Compound & Space group & Case & Functional & Remark & ΔE$_{sub}$ [eV] \\
\hline
LiCu3MnSe4 & P-43m & Bi substituting for Mn, 1 in 4 & DFT-r2SCAN & - & 3.28 \\
triclinic Ga$_3$Al$_3$PAs$_5$ & P1 & S replacing As (S$_\text{As}$) (site 2 of 5), substituted fraction x = 1/10 & DFT (LDA) & doubtful: it includes the strain energy of another functional's geometry & -0.23 \\
BaLaSi2 & P21/m & Hf substituting for Ba, 1 in 8 & DFT-HSE06 & - & 1.55 \\
rhombohedral La$_2$RuNi$_3$ & R$\bar{3}$m & Y replacing La (Y$_\text{La}$), substituted fraction x = 1/8 & DFT-HSE06 & - & -0.17 \\
orthorhombic Cs$_2$Li$_4$AsSb & Pmm2 & Zn replacing Li (Zn$_\text{Li}$) (next to 1 As, 3 Li and 2 Sb), substituted fraction x = 1/16 & SOGGA & doubtful & 1.14 \\
monoclinic Sc$_2$Ag$_3$Ga$_2$ & C2/m & Hg replacing Ga (Hg$_\text{Ga}$), substituted fraction x = 1/8 & r²SCAN+SOC & doubtful: it includes the strain energy of another functional's geometry & 0.65 \\
trigonal Ta$_2$MoSe$_4$Te$_2$ & P3m1 & Cl replacing Te (Cl$_\text{Te}$) (site 2 of 2), substituted fraction x = 1/8 & PET-OMat-S (machine-learned potential) & doubtful: it includes the strain energy of another functional's geometry & -0.21 \\
Y2NbFeSi2 & P-4m2 & Ru substituting for Fe, 1 in 4 & DFT-HSE06 & - & -0.65 \\
orthorhombic YRhPtSi$_2$ & Cmme & Ca replacing Y (Ca$_\text{Y}$), substituted fraction x = 1/6 & PET-OMAD-S (machine-learned potential) & - & 0.77 \\
orthorhombic LaTaO$_4$ (lanthanum orthotantalate) & Cmc2$_1$ & H replacing O (H$_\text{O}$) (site 3 of 4), substituted fraction x = 1/16 & DFT-PBEsol & - & 4.92 \\
rhombohedral Te$_2$Se & R3m & Sb replacing Se (Sb$_\text{Se}$), substituted fraction x = 1/16 & r²SCAN+D3(BJ) & - & 0.89 \\
tetragonal Be$_2$SnGeAs$_4$ & I$\bar{4}$ & Si replacing Ge (Si$_\text{Ge}$), substituted fraction x = 1/4 & DFT-HSE06 & - & -0.15 \\
Al$_{2}$Ru & I4/mmm & bismuth incorporated on the aluminum sublattice, site fraction 1/18 & SevenNet-0 (machine-learned potential) & - & 2.87 \\
orthorhombic Y$_5$Co$_2$Si & Fmmm & Hf replacing Y (Hf$_\text{Y}$) (5-fold site), substituted fraction x = 1/20 & r²SCAN-L & doubtful: it includes the strain energy of another functional's geometry & 0.30 \\
triclinic Mg$_2$VI$_6$ & P$\bar{1}$ & S replacing I (S$_\text{I}$) (next to 3 Mg), substituted fraction x = 1/24 & r²SCAN+D3(BJ) & - & 1.09 \\
triclinic Sr$_5$RhAg$_2$ & P$\bar{1}$ & Au replacing Rh (Au$_\text{Rh}$), substituted fraction x = 1/4 & DFT-r2SCAN & - & -1.29 \\